Computed values

the reaction Ir(EtCp)(chd)(g) + 1/12 CH3OH(g) → Ir(s) + 13/6 chd(g) + 1/12 CO(g) (chd: 1,3-cyclohexadiene) was studied in optB88-vdW//rev-vdW-DF2 (remark: this method missed its lab check, putting depositions too far uphill), where its electronic contribution to the reaction energy equals 0.02 eV, its free energy change of the reaction at 200 °C, 1 bar of each gas equals -0.98 eV, its free energy change of the reaction at 300 °C, 1 bar of each gas equals -1.18 eV and its free energy change of the reaction at 400 °C, 1 bar of each gas equals -1.36 eV.
Within r2SCAN+rVV10//rev-vdW-DF2, the reaction Co(acac)3(g) + 3/2 SiH3Cl(g) → CoSi(s) + 21/8 CH3CHCHC(CH3)O(g) + 1/2 SiHCl3(g) + 3/2 CO2(g) + 3/8 CO(g) + 2 H2(g) (acac: acetylacetonate) (remark: this method missed its lab check, putting depositions too far uphill) is found to have an electronic contribution to the reaction energy of 1.63 eV, a free energy change of the reaction at 200 °C, 1 bar of each gas of -2.03 eV, a free energy change of the reaction at 300 °C, 1 bar of each gas of -2.73 eV and a free energy change of the reaction at 400 °C, 1 bar of each gas of -3.42 eV.
the reaction MoCl5(g) + 5/3 Al(CH3)3(g) → Mo(s) + 5/3 AlCl3(g) + 5/2 C2H6(g) was studied in rev-vdW-DF2 (remark: this method missed its lab check, putting depositions too far uphill), where its electronic contribution to the reaction energy equals -5.90 eV, its free energy change of the reaction at 200 °C, 1 bar of each gas equals -6.10 eV, its free energy change of the reaction at 300 °C, 1 bar of each gas equals -6.18 eV and its free energy change of the reaction at 400 °C, 1 bar of each gas equals -6.24 eV.
the reaction Ru(C6H6)(chd)(g) + 8 H2(g) → Ru(s) + C6H6(g) + 6 CH4(g) (chd: 1,3-cyclohexadiene) was studied in optB88-vdW//rev-vdW-DF2 (remark: this method missed its lab check, putting depositions too far uphill), where its electronic contribution to the reaction energy equals -7.45 eV, its free energy change of the reaction at 200 °C, 1 bar of each gas equals -5.63 eV, its free energy change of the reaction at 300 °C, 1 bar of each gas equals -5.49 eV and its free energy change of the reaction at 400 °C, 1 bar of each gas equals -5.32 eV.